Computed values

We ran PET-OMat-S (machine-learned potential) on rhombohedral RhCo4 (space group R-3m, no. 166) (+1.5% strain along the [0001] axis, no transverse cell relaxation) and found that its ΔE vs. the undeformed cell is 2.869 meV/atom and its uniaxial tensile stress (negative in compression) is 5.201 GPa.